Crystal  Symmetry  Case  Method  Remark  Result  experiment
Hf₃SiO₈  #71  under biaxial strain of -2.25% in the (100) plane, other dimensions fixed  r2SCAN  -  mean distance to the nearest neighbour 1.878 Å; shortest distance from Si to its first shell of neighbours 1.787 Å; longest distance from Si to its first shell of neighbours 1.857 Å  -
Ge₇Si  #156  -  PET-OMAD-S (machine-learned potential)  -  volume 22.4 Å³ per atom  -
FeCo₃PtNi₃  #25  uniaxial strain ∥ [010]: -1.2%  PBEsol  -  longest distance from Co to its first shell of neighbours 2.581 Å; mean transverse strain 0.318 %  -
GeSi₅N₈  #82  +1% (001) biaxial strain  PBEsol  -  lattice constant a 6.567 Å; lattice constant c 6.476 Å; density 3.867 g/cm³; mean distance to the nearest neighbour 1.756 Å; shortest distance from Ge to its first shell of neighbours 1.839 Å; longest distance from Ge to its first shell of neighbours 1.839 Å  -
Sn₂SSe  #25  uniaxial strain ∥ [001]: +0.75%  LDA  -  calculated band gap 0.00 eV  -
SnCdSSe  #6  -3% (001) biaxial strain  rev-vdW-DF2  -  lattice constant a 4.014 Å; lattice constant b 3.990 Å; lattice constant c 11.54 Å; density 6.148 g/cm³; mean distance to the nearest neighbour 2.789 Å; shortest distance from S to its first shell of neighbours 2.784 Å  -
HfZr3V2  Fd-3m  -  PBE  -  lattice constant a 12.36 Å  -
WSSe  P-3m1  P-3m1 order with 0% unlike pairs  PBE+D3(BJ)  -  energy relative to the P-6m2 order 0.068 meV/atom  -
MgPdO₂  #166  cell parameters taken from MgNiO₂  PBEsol  without LO-TO splitting  top optical phonon 573 cm⁻¹  -
MoZrV2Si4  Pmm2  on the lattice of HfZrV2Si4  r2SCAN  -  density of states within about 0.2 eV of the Fermi level 0.625 states/eV per atom  -
SnSi3C2Ge2  Pm  -  r2SCAN  -  lattice constant a 4.934 Å; lattice constant b 3.136 Å; lattice constant c 8.083 Å; density 4.942 g/cm³; mean distance to the nearest neighbour 2.084 Å; β of the conventional cell 91.22 °  -
rock-salt RbI  Fm-3m  -  RPBE  -  mean electron mass 0.39 electron masses  electron mass 0.72 m_e (polaron mass, cyclotron resonance)